HSE06 predicts that a defect pair of Al-site Hf and Al-site Mg in theta-Al$_{2}$O$_{3}$ (charge +1, spin 1/2, on the Al site with 6 O at a mean 1.93 Å and the Al site with 6 O at a mean 1.93 Å, about C1 symmetry) (remark: HSE06, which gave the structure, may spread the hole too far) has a combined contribution of all aluminum atoms to the net spin magnetisation of -0.01 electrons, a combined contribution of all hafnium atoms to the net spin magnetisation of 0.00 electrons, a combined contribution of all magnesium atoms to the net spin magnetisation of 0.00 electrons and a combined contribution of all oxygen atoms to the net spin magnetisation of 1.02 electrons.